Compound  Symmetry  Case  Functional  Remark  Result  experiment
zincblende CdS  F-43m  under 1 GPa pressure  LDA+SOC  -  hole mass (harmonic mean over directions) 0.251 m_e  CdS (wurtzite, zincblende) at ambient pressure: hole mass 0.8 m_e (300 K)
ZnTe  -  -  PBEsol  -  hole mass (harmonic mean over directions) 0.185 m_e  hole mass 0.6 m_e (300 K)
defect chalcopyrite ZnGa2S4  I-4  +1% uniaxial strain along [100], other dimensions held  GLLB-SC  -  hole mass (harmonic mean over directions) 0.513 m_e  -
Co2CdO4  Pmmn  -  r2SCAN  doubtful  hole mass (harmonic mean over directions) 3.448 m_e  -
ordered Sn0.125Si0.875C  Cm  [001]–[010] shear strain: +4.5%  PBEsol  -  hole mass (harmonic mean over directions) 0.704 m_e; energy relative to the unstrained cell 11.50 meV/atom; shear stress 7.458 GPa  -
ScCuCs2Cl6  P-3m1  (11-20) biaxial strain, ε = -1.5%  PBEsol  doubtful  hole mass (harmonic mean over directions) 5.130 m_e  -
ordered Ta0.5Nb0.5N  Imm2  -  PW91  -  hole mass (harmonic mean over directions) 0.157 m_e  -
Cu3ScSe3  R-3  under 5 GPa pressure  PBEsol  -  hole mass (harmonic mean over directions) 0.273 m_e  -
BiSbSe3  -  2D sheet, isotropic in-plane strain of +2.4%  r2SCAN  doubtful  hole mass (harmonic mean over directions) 0.982 m_e  -
α-AlNaO2  -  (0001) biaxial strain, ε = +1.2%  PBE+D3  -  hole mass (harmonic mean over directions) 2.124 m_e; energy relative to the unstrained cell 3.335 meV/atom; mean in-plane stress, positive in tension 4.570 GPa  -
TiF2Cl2  Cmmm  (010) biaxial strain, ε = +1%  LDA  doubtful  hole mass (harmonic mean over directions) 1.453 m_e  -
CuAg2Br3  P-3m1  -  r2SCAN+D3(BJ)  doubtful  hole mass (harmonic mean over directions) 0.875 m_e  -
TaCo3Li2O8  R-3m  uniaxially strained by -1% along [0001]  PBEsol  -  hole mass (harmonic mean over directions) 2.807 m_e; energy relative to the unstrained cell 0.691 meV/atom; uniaxial stress, positive in tension -2.035 GPa  -
ordered In0.2Ga0.4Al0.4As  Cm  uniaxially strained by +2% along [010]  r2SCAN  -  hole mass (harmonic mean over directions) 0.145 m_e  -
Ti2Si3C5  P3m1  -  PBEsol  -  hole mass (harmonic mean over directions) 1.708 m_e  -
Ga2InP3  Cm  uniaxially strained by +1.5% along [100]  LDA  -  hole mass (harmonic mean over directions) 0.211 m_e; energy relative to the unstrained cell 1.730 meV/atom; uniaxial stress, positive in tension 1.766 GPa  -
cubic ZrPbO3  -  -  PBEsol  doubtful  hole mass (harmonic mean over directions) 1.563 m_e  -
NbTaO5  Pmc21  uniaxially strained by -1.5% along [100]  r2SCAN  -  hole mass (harmonic mean over directions) 1.684 m_e  -
cubic Sb2O3  -  (001) biaxial strain, ε = -0.5%  rev-vdW-DF2  doubtful  hole mass (harmonic mean over directions) 2.061 m_e  -
beta-Si3N4  P63/m  -  r2SCAN  -  hole mass (harmonic mean over directions) 1.006 m_e  -
Nb2Pb4O9  P-3m1  under 8 GPa pressure  SCAN  -  hole mass (harmonic mean over directions) 1.635 m_e  -
HfBaSi3O9  P-6c2  (0001) biaxial strain, ε = -0.8%  BLYP  -  hole mass (harmonic mean over directions) 2.916 m_e  -
Cs4TiSe4  P-43m  -  PBEsol  doubtful  hole mass (harmonic mean over directions) 2.128 m_e  -
LiTlI2  P4/mmm  -  LDA  -  hole mass (harmonic mean over directions) 0.462 m_e  -